Task: estimate the rev-vdW-DF2 result for CH3CHOH adsorbed on CH2CHCHCH2-precovered Mo(110) with 1.8 CH2CHCHCH2 per nm² (A = 1.12 nm²).
Answer: length of the O–H bond in the adsorbed state 0.98 angstrom